At the LAK on r²SCAN geometries level, an In atom (neighbours O at 2.08, 2.11, 2.12, 2.13 and 2.20 Å; nearest metal Zn at 3.06 Å; 3.22 Å from the defect) at an O vacancy (charge +1; the missing O was bonded to 1 In and 2 Ga; nearest metals Ga at 1.9 Å, In at 2.6 Å, Ga at 2.8 Å, In at 3.2 Å and Ga at 3.5 Å) in amorphous In-Ga-Zn-O (In:Ga:Zn = 2:3:1) (remark: not checked against measurements; a learned potential made the glass; it may ionize in a larger cell; the isotropic part lacks core polarization; this form is never the stable one in HSE06) shows an isotropic ¹¹⁵In hyperfine coupling of 111 MHz, a principal ¹¹⁵In hyperfine value (smallest in size) of 111 MHz, a principal ¹¹⁵In hyperfine value (middle in size) of 111 MHz and a principal ¹¹⁵In hyperfine value (largest in size) of 112 MHz.

According to DFT-HSE06, the point defect C_O in corundum (Al2O3) (each chemical potential set to the energy per atom of the pure element) (remark: not checked against measurements) has a formation energy with Fermi level in mid gap of 9.57 eV, a most stable charge with Fermi level in mid gap of -1 e, a formation energy with Fermi level at valence band top (charge +4) of -1.52 eV, a formation energy with Fermi level at valence band top (charge 0) of 9.88 eV, a formation energy with Fermi level at valence band top (charge -1) of 13.62 eV and a formation energy with Fermi level at valence band top (charge -2) of 19.18 eV.

According to r²SCAN+rVV10, one Ti adatom on freestanding perfect 1H-MoS2 monolayer with the in-plane lattice expanded by 2% biaxially (adatom at its binding site) has a Bader charge of Ti of 1.25 e, a Hirshfeld moment of Ti of 2.01 μB, a net spin moment of 4 μB, a shortest Ti-S distance of 2.36 Å and a shortest Ti-Mo distance of 2.97 Å.

At the RPBE level, Ge on Si's site in fluorite-type CoSi2 (space group Fm-3m) (remark: not checked against measurements) shows a relaxation volume of 3.2 Å³, a slope of the formation energy with tensile biaxial strain in the (001) plane of -26 meV/% and a slope of the formation energy with tensile strain under uniaxial stress along [100] of -8 meV/%.

At the HSE06-D3(BJ)//r²SCAN+rVV10 level, the etch step (*C)2SiH2 + H(g) → (*C)SiH3 + *C• (H• breaking the Si-C back bond, from the Si side; once the site has reacted with 1 H2) on 4H-SiC(0001) with a single hydrogen atom chemisorbed on each first-layer Si atom (computational cell spanning 0.98 nm² in the surface plane) (remark: this method missed its lab check on barriers; a lower path may exist; on the hexagonally stacked one of this polytype's two terraces; other bonds change too; semilocal DFT tends to lower or remove radicals' barriers) shows a reverse barrier of 0.29 eV.

According to optB88-vdW//rev-vdW-DF2, the H-transfer step from adsorbed CHNH to the Rh(111) surface, CHNH* → HCN* + H* (remark: not checked against measurements) has a reaction energy (each species adsorbed separately) of 0.22 eV.

According to LAK on r²SCAN geometries, an In atom (bonded to 5 O; 3.08 Å from the defect) at an O vacancy holding one H (charge -1; as H on metal; the missing O was bonded to 1 Ga and 2 Zn; nearest metals Ga at 1.8 Å, Zn at 2.3 Å, Zn at 2.7 Å, In at 3.1 Å and Ga at 3.8 Å) in amorphous InGaZnO4 with a low mass density of 4.75 g cm⁻³ (remark: such values missed their lab check, which had only other elements; a learned potential made the glass; metals trap two of the electrons, and in HSE06 such forms are almost never as stable as charge +1) has a quadrupole coupling C_Q of ¹¹⁵In of -112 MHz.

At the harmonic transition-state theory on r²SCAN+rVV10//rev-vdW-DF2 level, Al(C2H5)2* + IrF6* -> Al(C2H5)2F* + IrF5* on Al/Ir-terminated IrAl (110) (remark: the same calculation in rev-vdW-DF2 missed its lab check on barriers; the surface itself rearranges) shows a log10 of the forward rate constant in s⁻¹ (200 °C, per site at unit coverages) of 11.3, a log10 of the forward rate constant in s⁻¹ (300 °C, per site at unit coverages) of 11.9 and a log10 of the forward rate constant in s⁻¹ (400 °C, per site at unit coverages) of 12.2.

At the TASK level, a near-interface interstitial H atom in the Al2SiO5-on-GaN(0001) stack (5.1 Å into the GaN from interface 2, the N face, (000-1), of GaN against Al2SiO5, bonded to 1 Ga + 1 N at charge +1, bonded to 3 Ga at charge -1) (remark: one site in one model; the same calculation in HSE06 missed its lab check) shows a transition level above valence band of GaN (+1/-1) of 2.32 eV.

At the PBE0-D3(BJ)//ωB97X-D3(BJ) level, electron-impact cracking of SnF2Br gas to SnFBr⁺ + F + 2e⁻ (remark: not checked against measurements) shows a thermochemical threshold energy at 0 K of 12.80 eV.

At the DFT-HSE06 level, C on O's site in β-Ga2O3 (space group C2/m) (threefold (two tetrahedral Ga neighbors) O site, charge +4, C relaxed off the site, like an interstitial beside a vacancy) (remark: rough, as an atom is too loosely held to be harmonic) shows a stretching force constant between C and O (the nearest O among the neighbors of C and of its starting site) of 53.4 eV/Å², a stretching force constant between C and O (the 2nd nearest O among the neighbors of C and of its starting site) of 25.2 eV/Å², a stretching force constant between C and Ga (the nearest Ga among the neighbors of C and of its starting site) of 9.3 eV/Å², a stretching force constant between C and Ga (the 2nd nearest Ga among the neighbors of C and of its starting site) of 4.6 eV/Å² and a stretching force constant between C and Ga (the 3rd nearest Ga among the neighbors of C and of its starting site) of 0.3 eV/Å².

At the PBEsol on HSE06 geometries level, Fe_Ga–H_i in GaN (charge 0, spin 2, about Cs symmetry, nucleus: Fe with 1 H at 1.87 Å and 3 N at 1.93 to 1.94 Å, part of the defect and with the most spin) shows a net spin on the atom (in its Voronoi cell) of 3.334 electrons.

According to PBE0-D3(BJ)/SMD//B3LYP-D4 with no outer waters, the aqueous conversion of [Mn(NH3)2(OH)(H2O)2]⁺ (trigonal bipyramidal, sextet) to [Mn(NH3)2(OH)(H2O)]⁺ (tetrahedral, sextet) (balanced by liquid water) (remark: not checked against measurements) has a standard Gibbs energy change at 25 °C of -7.0 kJ/mol.

According to DFT-r2SCAN, a Ga atom (bonded to 4 O at 1.83 to 1.92 Å) in amorphous In-Ga-Zn-O (In:Ga:Zn = 4:2:3) (pristine, quenched model 6) (remark: such values missed their lab check; a learned potential made the glass) has a quadrupole coupling C_Q of ⁷¹Ga of 20.2 MHz and a field-gradient asymmetry η of 0.60.

At the LAK on r²SCAN geometries level, an In atom (bonded to 5 O at 2.04 to 2.42 Å) in amorphous In-Ga-Zn-O (In:Ga:Zn = 2:1:1) (pristine, quenched model 6) (remark: such values missed their lab check, which had only other elements; a learned potential made the glass) shows a quadrupole coupling C_Q of ¹¹⁵In of 241 MHz.

At the r²SCAN+rVV10 level, a slab model of the orthorhombic Pca21 HfO2 (001) surface (free-standing, 7 cation layers) (polar axis: c, adsorbates: none, face labels: as-cut polarization) (remark: not checked against measurements; the film left that phase as it relaxed, and what it became depends on the search) shows an effective coordination number in cation layer 1 (counted from the polarization's positive face) of 4.9, an effective coordination number in cation layer 2 (counted from the polarization's positive face) of 6.3, an effective coordination number in cation layer 3 (counted from the polarization's positive face) of 6.6, an effective coordination number in cation layer 4 (counted from the polarization's positive face) of 6.6, an effective coordination number in cation layer 5 (counted from the polarization's positive face) of 6.4 and an effective coordination number in cation layer 6 (counted from the polarization's positive face) of 5.9.

According to CCSD(T)//ωB97X-D3(BJ), H atom elimination upon electron attachment to isolated C2H5F yielding CH2FCH2⁻ as fragments held weakly together (parent molecule: fluoroethane) (remark: not checked against measurements) has a thermochemical threshold energy at 0 K of 2.47 eV.

According to r²SCAN-D4//ωB97X-D3(BJ), the gas-phase dissociative electron attachment e⁻ + IrF(CO)2 → Ir(CO)2 + F⁻ (remark: not checked against measurements) has a thermochemical threshold energy at 0 K of 1.70 eV.

According to r²SCAN on HSE06 geometries, the point defect F_O in monoclinic ZrO2 (space group P2_1/c, monoclinic) (charge 0, spin 1/2, on the O site with 3 Zr at a mean 2.09 Å, about C1 symmetry, nucleus: Zr with 7 O at 2.03 to 2.29 Å, 3.95 Å from the atom with the most spin) (remark: hardly checked against measurements for such a metal; much of the isotropic part may be the PAW potential's error; the isotropic part is numerically unsure by about 3 MHz; the orbital term is left out, and may be large; the isotropic part lacks core polarization; in a test radical the isotropic part was over 25% off the all-electron value) has an isotropic ⁹¹Zr hyperfine coupling a of 6.43 MHz.

At the scalar-relativistic ωB97M-V level, the Ba–Pt pair (neutral atoms, isolated) (zero of energy at infinitely separated atoms, lowest electronic state obtained) (remark: not checked against measurements; lacks spin-orbit coupling, which matters here) shows an interaction energy (1.2 Å apart) of 132.4 eV, an interaction energy (1.3 Å apart) of 82.75 eV, an interaction energy (1.4 Å apart) of 51.30 eV, an interaction energy (1.5 Å apart) of 31.13 eV, an interaction energy (1.6 Å apart) of 18.09 eV and an interaction energy (1.8 Å apart) of 4.300 eV.

According to scalar-relativistic r²SCAN, the S–Ru pair (neutral atoms, isolated) (putative electronic ground state) has an energy of the next electron configuration found above the lowest (1.3 Å apart) of 0.21 eV, an energy of the next electron configuration found above the lowest (1.4 Å apart) of 0.33 eV, an energy of the next electron configuration found above the lowest (1.5 Å apart) of 0.22 eV, an energy of the next electron configuration found above the lowest (1.6 Å apart) of 0.11 eV, an energy of the next electron configuration found above the lowest (1.8 Å apart) of 0.53 eV and an energy of the next electron configuration found above the lowest (2 Å apart) of 0.83 eV.

At the dielectric-dependent range-separated hybrid r²SCAN level, Bi on B's site in free-standing monolayer h-BN (remark: such values missed their lab check) shows a transition level above valence band (0/-1) of 6.52 eV and a transition level relative to the vacuum level (0/-1) of -1.33 eV.

According to a collision-limit estimate on r²SCAN-D4//PBE0-D3(BJ), the gas-phase reaction B(SH)3 → B(SH)2 + SH (remark: not checked against measurements) has a log10 of an upper bound on the high-pressure rate constant in s⁻¹ (200 °C) of -25.9, a log10 of an upper bound on the high-pressure rate constant in s⁻¹ (300 °C) of -18.2 and a log10 of an upper bound on the high-pressure rate constant in s⁻¹ (400 °C) of -12.9.

According to HSE06 ΔSCF, an O atom (bonded to 2 Si at 1.65 to 1.67 Å and 1 Hf at 2.49 Å; 2.7 Å into the amorphous SiO2 from the SiO2/HfO2 interface nearest the channel's lower face) in a stack of HfO2/nitrided-SiO2 gate stack on Si(001) (remark: atoms' shifts narrowly missed their lab check; one small model of the interface) has a core-level O 1s binding-energy shift (relative to the mean line inside the amorphous SiO2 on the channel's upper face) of 1.15 eV.